{"formula": "corundum (Al₂O₃)", "case": "pair made of interstitial H and C replacing O (Hᵢ–C_O), charge 0, spin 1/2, about C1 symmetry, nucleus: O with 4 Al at 1.87 to 1.99 Å, 2.7 Å from the atom with the most spin", "xc": "HSE06 hybrid DFT", "net p-electron spin within the atom's projector augmented-wave sphere [electrons]": 0.030}
{"formula": "polar orthorhombic HfO₂", "sg": "Pca2₁, orthorhombic", "case": "F replacing O (FO), charge 0, spin 1/2, on the O site with 3 Hf at a mean 2.10 Å, about C1 symmetry, nucleus: O with 4 Hf at 2.12 to 2.21 Å, 2.14 Å from the atom with the most spin", "xc": "HSE06 hybrid DFT", "remark": "this charge is never the stable one; the electron may be partly the host's own", "net p-electron spin within the atom's projector augmented-wave sphere [electrons]": 0.024}
{"formula": "ZnGaInO₄", "sg": "P2/m, monoclinic", "case": "Se replacing O (SeO), Ga and Zn ordered in rows, charge +3, spin 1/2, on the O site with 1 Ga and 3 In at a mean 2.15 Å, about C1 symmetry, nucleus: O with 1 Se at 1.84 Å, 1 Ga at 1.93 Å and 1 Zn at 2.11 Å, 1.84 Å from the atom with the most spin", "xc": "HSE06 hybrid DFT", "remark": "this charge is never the stable one", "net p-electron spin within the atom's projector augmented-wave sphere [electrons]": 0.025}
{"formula": "β-Si₃N₄", "sg": "P6₃/m, hexagonal", "case": "missing N atom (VN), charge 0, spin 1/2, on the N site with 3 Si at a mean 1.73 Å, about Cs symmetry, nucleus: N with 3 Si at 1.73 Å, 1.73 Å from the atom with the most spin", "xc": "HSE06 hybrid DFT", "net p-electron spin within the atom's projector augmented-wave sphere [electrons]": 0.044}
{"formula": "alpha-quartz SiO₂", "case": "pair made of interstitial Cu and B replacing Si (Cuᵢ–B_Si), charge -1, spin 1/2, about C2 symmetry, nucleus: O with 2 Si at 1.59 to 1.65 Å, 3.57 Å from the atom with the most spin, mean of 2 alike", "xc": "HSE06 hybrid DFT", "remark": "this charge is never the stable one", "net p-electron spin within the atom's projector augmented-wave sphere [electrons]": 0.007}
{"formula": "hexagonal GaN", "case": "pair made of a missing Ga atom and Ge replacing Ga (VGa–GeGa), charge -1, spin 1/2, about Cs symmetry, nucleus: N with 4 Ga at 1.94 to 1.97 Å, 2.97 Å from the atom with the most spin", "xc": "HSE06 hybrid DFT", "net p-electron spin within the atom's projector augmented-wave sphere [electrons]": 0.027}
{"formula": "rutile TiO₂", "sg": "P4₂/mnm, tetragonal", "case": "Fe replacing Ti (FeTi), charge 0, spin 2, about D2h symmetry, nucleus: O with 2 Ti at 1.88 to 1.89 Å and 1 Fe at 2.05 Å, 2.05 Å from the atom with the most spin, mean of 2 alike", "xc": "HSE06 hybrid DFT", "net p-electron spin within the atom's projector augmented-wave sphere [electrons]": 0.059}
{"formula": "Si-I", "case": "pair made of interstitial O and a lattice vacancy (Oᵢ–v_Si), charge -1, spin 1/2, about C2v symmetry, nucleus: O with 2 Si at 1.68 Å, part of the defect, 3.05 Å from the atom with the most spin", "xc": "HSE06 hybrid DFT", "net p-electron spin within the atom's projector augmented-wave sphere [electrons]": 0.010}
{"formula": "bixbyite In2O3", "sg": "Ia-3", "case": "C on O's site next to a vacancy of O, charge +1, spin 1/2, about C1 symmetry, nucleus: O with 4 In at 2.15 to 2.30 Å, 2.95 Å from the atom with the most spin", "xc": "HSE06 hybrid DFT", "remark": "this charge is never the stable one", "net p-electron spin within the atom's projector augmented-wave sphere [electrons]": 0.041}
{"formula": "monoclinic Ga₂O₃", "case": "pair made of a missing O atom and N replacing O (VO–NO), charge 0, spin 1/2, on the O site with 3 Ga at a mean 1.91 Å and the O site with 4 Ga at a mean 2.01 Å, about Cs symmetry, nucleus: O with 4 Ga at 1.88 to 2.07 Å, 1.88 Å from the atom with the most spin", "xc": "HSE06 hybrid DFT", "remark": "this charge is never the stable one", "net p-electron spin within the atom's projector augmented-wave sphere [electrons]": 0.033}
{"formula": "Si₂N₂O", "sg": "Cmc2₁, orthorhombic", "case": "Zn replacing Si (ZnSi), charge -1, spin 1/2, about C1 symmetry, nucleus: N with 2 Si at 1.65 to 1.67 Å and 1 Zn at 1.93 Å, 3.02 Å from the atom with the most spin", "xc": "HSE06 hybrid DFT", "net p-electron spin within the atom's projector augmented-wave sphere [electrons]": 0.039}
{"formula": "monoclinic ZrO₂", "sg": "P2₁/c, monoclinic", "case": "interstitial N (Nᵢ), charge -2, spin 1/2, about C1 symmetry, nucleus: O with 4 Zr at 2.14 to 2.28 Å, 2.89 Å from the atom with the most spin", "xc": "HSE06 hybrid DFT", "remark": "this charge is never the stable one", "net p-electron spin within the atom's projector augmented-wave sphere [electrons]": 0.006}